Calculated properties

compound  case  functional  remark  result
the gas-phase ligand exchange GeCl4 + Zn(C2H5)2 → GeCl3CH2CH3 + Zn(C2H5)Cl  -  ωB97M-V//ωB97X-D3(BJ)  -  κ_Eck at 100 °C for the highest-lying TS 1; κ_Eck at 200 °C for the highest-lying TS 1; κ_Eck at 300 °C for the highest-lying TS 1; κ_Eck at 400 °C for the highest-lying TS 1
gas-phase conversion of TaCl₅ to TaCl₄I via protonolysis by HI with release of HCl  -  ωB97M-V//ωB97X-D3(BJ)  -  κ_Eck at 100 °C for the highest-lying TS 1.3; κ_Eck at 200 °C for the highest-lying TS 1.2; κ_Eck at 300 °C for the highest-lying TS 1.1; κ_Eck at 400 °C for the highest-lying TS 1.1
the gas-phase reaction HfCl4 + Si(OH)(NH2)3 → Hf(OSi(NH2)3)Cl3 + HCl  second reactant: a molecular model of a silanol on nitride; surface modeled: silicon nitride  ωB97M-V//ωB97X-D3(BJ)  another of the model's groups binds in the highest saddle, which may lie too low  κ_Eck at 100 °C for the highest-lying TS 1; κ_Eck at 200 °C for the highest-lying TS 1; κ_Eck at 300 °C for the highest-lying TS 1; κ_Eck at 400 °C for the highest-lying TS 1
vapor-phase SiH₂ insertion into a bond of RhCl₃ producing Rh(SiH₂Cl)Cl₂  -  ωB97M-V//ωB97X-D3(BJ)  -  ratio of the Eckart tunneling-corrected to the uncorrected rate constant at 100 °C (highest TS, singlet pathway) 1; ratio of the Eckart tunneling-corrected to the uncorrected rate constant at 200 °C (highest TS, singlet pathway) 1; ratio of the Eckart tunneling-corrected to the uncorrected rate constant at 300 °C (highest TS, singlet pathway) 1; ratio of the Eckart tunneling-corrected to the uncorrected rate constant at 400 °C (highest TS, singlet pathway) 1
vapor-phase conversion of Nb(CH₃)₃Cl₂ and Si₂H₆ into NbH(CH₃)₃Cl and SiH₃SiH₂Cl by exchange of ligands  -  ωB97M-V//ωB97X-D3(BJ)  -  κ_Eck at 100 °C for the highest-lying TS 1; κ_Eck at 200 °C for the highest-lying TS 1; κ_Eck at 300 °C for the highest-lying TS 1; κ_Eck at 400 °C for the highest-lying TS 1
vapor-phase SiCl₂ insertion into a bond of SiHCl₃ producing SiHCl₂SiCl₃  -  ωB97M-V//ωB97X-D3(BJ)  -  κ_Eck at 100 °C for the highest-lying TS 1; κ_Eck at 200 °C for the highest-lying TS 1; κ_Eck at 300 °C for the highest-lying TS 1; κ_Eck at 400 °C for the highest-lying TS 1
the gas-phase ligand exchange WF6 + TiCl4 → WClF5 + TiCl3F  -  ωB97M-V//ωB97X-D3(BJ)  -  κ_Eck at 100 °C for the highest-lying TS 1; κ_Eck at 200 °C for the highest-lying TS 1; κ_Eck at 300 °C for the highest-lying TS 1; κ_Eck at 400 °C for the highest-lying TS 1
gas-phase reaction Si(CH3)3(OCH3) + Si(NH2)(OSiH3)3 → Si(CH3)3(NH2) + Si(OCH3)(OSiH3)3  second reactant: a molecular model of an amino group on oxide; surface modeled: silicon oxynitride  ωB97M-V//ωB97X-D3(BJ)  -  κ_Eck at 100 °C for the highest-lying TS 1; κ_Eck at 200 °C for the highest-lying TS 1; κ_Eck at 300 °C for the highest-lying TS 1; κ_Eck at 400 °C for the highest-lying TS 1